Crystal, Symmetry, Case, Method, Remark, Result
zinc-blende GaAs, -, "(N_As–H_i) defect complex, charge 0, spin 1/2, about C3v symmetry, nucleus: N with 1 H at 1.04 Å and 3 Ga at 2.05 Å, part of the defect, 3.23 Å from the atom with the most spin", r²SCAN on HSE06 geometries, -, e²Qq/h (¹⁴N) -0.07 MHz; net unpaired spin inside the atomic Voronoi polyhedron 0.076 electrons
4H-SiC, P6_3mc, "(Si_C–O_i) defect complex, 4H, q = 0, C site (4 × Si at 1.89 Å)", r2SCAN meta-GGA, such values missed their lab check; the frozen core may make Si's shifts 10 to 20% too large, "initial-state Si 2p BE shift vs. pristine bulk (one atom, 3.3 Å from defect center) 0.11 eV; initial-state Si 2p BE shift vs. pristine bulk (one atom, 4.3 Å from defect center) -0.26 eV"
tetragonal (P42/nmc) ZrO2 with Al on 12.5% of the cation sites and compensating vacancies on 3.12% of the O sites, -, "clamped to the polar phase's (111) plane at 0% biaxial strain, in its own lowest orientation, one quasi-random Zr28Al4O62 cell", r²SCAN+rVV10, "not checked against measurements; the tetragonal cell is distorted, and is tetragonal only on average", shortest pseudocubic lattice parameter 5.046 Å; length of the middle pseudocubic axis 5.084 Å; longest cell edge in the pseudocubic setting 5.194 Å
body-centered cubic W, -, "diffusion of the Mo_W-V_W complex, path: the lowest for long-range travel", GGA-PBEsol, a rival form or path lies close; this method missed its lab check, "migration volume ΔV_m = ∂E_m/∂P 0.6 Å³; strain derivative of the migration barrier for biaxial strain in the (110) plane (tensile positive), minimum over orientations -71 meV/%; dE_m/dε for in-plane biaxial strain, (110) plane (ε > 0 in tension, max. over orientations) 43 meV/%; change in migration barrier per unit tensile strain, uniaxial stress along [100] -5 meV/%"
initially bare m-WO3(001) after adsorption of 1.8 HF/nm², -, simulation cell with a 1.08 nm² cross-section parallel to the surface, r²SCAN+rVV10, -, "pre-modification mean Bader charge of surface W that becomes bonded to 1 added F 3.12 e; mean Bader charge of surface W bonded to 1 added F, after modification 3.24 e; initial mean bond distance to back-bonded O neighbours, intact bonds, for surface W that takes up 1 added F 1.929 Å; mean d(W–O) of intact back bonds, post-modification, surface W with 1 added F 1.908 Å"
Al in place of one N atom 2.1 Å below the TiN(100) surface, -, -, BEEF-vdW on rescaled rev-vdW-DF2 geometries, "the same calculation in rev-vdW-DF2 missed its lab check on pure metals; metastable, as a structure with a displaced host atom lies over 1 eV lower; reference state: run without spin, though it may be magnetic", E_segr from a like site at 4.3 Å depth to this site (negative if exothermic) -0.44 eV
sapphire (Al2O3), -, "Ru_i defect, charge 0, spin 1, about S6 symmetry, nucleus: Al with 6 O at 1.85 to 2.01 Å, 2.81 Å from the atom with the most spin, mean of 6 alike", DD-PBE0 on HSE06 geometries, the ground state is unsure, ²⁷Al C_Q -1.96 MHz; net unpaired spin inside the atomic Voronoi polyhedron -0.003 electrons
amorphous Ga-Zn oxide (Ga:Zn = 2:1), -, "Ga atom (bonded to 4 O; 3.69 Å from the defect) at an O vacancy holding one H (charge +1; as H on metal; the missing O was bonded to 2 Ga and 1 Zn; nearest metals Ga at 1.7 Å, Zn at 3.0 Å, Ga at 3.0 Å, Ga at 3.2 Å and Ga at 3.5 Å)", r2SCAN meta-GGA, such values missed their lab check; a learned potential made the glass; includes a lasting rearrangement of the glass, C_Q (e²qQ/h) of ⁷¹Ga -15.1 MHz; quadrupolar asymmetry parameter η_Q 0.50
hydroxylated (-111) face of monoclinic-phase ZrO2 bearing 4.5 bridging OH groups per square nanometer, -, "Cl atom (in Cl3Ti; bonded to Ti) of the adsorbed product of the step O-H* + TiCl4 → O-TiCl3* + HCl, coverage = 0.75/nm2", PBEsol ΔSCF on r²SCAN+rVV10 geometries, "its lab check passed, but had no case like this; the product may have lower forms", "E_B(Cl 2p3/2) (adsorbate-free surface E_vac = 0, calibrated to one experimental line) 202.80 eV"
alpha-quartz SiO2, P3_221, "Tc_Si defect, charge +1, spin 1, about C2 symmetry, nucleus: O with 2 Si at 1.60 to 1.62 Å, 3.53 Å from the atom with the most spin, mean of 2 alike", r²SCAN on HSE06 geometries, -, C_Q(¹⁷O) -5.03 MHz; net unpaired spin inside the atomic Voronoi polyhedron 0.002 electrons
"In-Ga-Zn oxide (amorphous, 4:1:1 metal atomic ratio)", -, "In atom (bonded to 5 O; 3.64 Å from the defect) at an O vacancy with one H 2.9 Å away (charge -1; as H on metal; the missing O was bonded to 3 In and 1 Zn; the metals nearest to the vacant site are In at 1.9 Å, In at 2.1 Å, Zn at 2.2 Å, In at 2.2 Å and In at 3.6 Å)", HSE06 on r²SCAN geometries, "such values missed their lab check, which had only other elements; a learned potential made the glass; it may ionize in a larger cell; metals trap two of the electrons, and in HSE06 such forms are almost never as stable as charge +1", indium-115 quadrupolar coupling C_Q -215 MHz
subsurface interstitial N under the ferromagnetic Ni(111) surface, -, "least strongly bound atom of the N adlayer (4.2 nm⁻², 2 per cell), lowest-energy site at a depth of 2.15 to 4.3 Å, other adatoms remaining on the surface", rev-vdW-DF2, -, lowest of the three N normal-mode frequencies in a rigid host 567 cm⁻¹; frequency ν of the second stiffest of the three localized N modes with the host held fixed 570 cm⁻¹; highest of the three N normal-mode frequencies in a rigid host 586 cm⁻¹